Computed values

| compound | space group | functional | remark | ΔE$_{mix}$ vs. Pm$\bar{3}$m Mn$_{3}$SnN and Pm$\bar{3}$m Ni$_{3}$SnN [meV/atom] |
|---|---|---|---|---|
| Mn$_{5}$NiSn$_{2}$N$_{2}$ | I4/mmm, no. 139 | DFT (r2SCAN) | doubtful: the cell and its end members may not have kept one structure | -35.74 |